Calculated properties

When Pd_Pb in O6 Pb2 Ti1 Zr1 (R3m) (site 3a, first coordination shell 9 × O, average site–O distance 2.77 Å) is calculated with r2SCAN with HSE06 band edges (remark: a lower state may be missing; a further charge may be stable), the most positive thermodynamically stable charge state is 1 e and the lowest value of q among the stable charge states is -2 e. When Ru on Al's site in InAlP2 (P-4m2) is calculated with r2SCAN with HSE06 band edges, the most positive thermodynamically stable charge state is 1 e.